Calculated properties

Zr₂Ti₂Te₅Se₃, two-dimensional (2D) nanosheet | revPBE (remark: doubtful: it includes the strain energy of another functional's geometry) | mixing energy relative to isostructural ZrTiSe₄ and ZrTiTe₄ sheets 4.843 meV atom⁻¹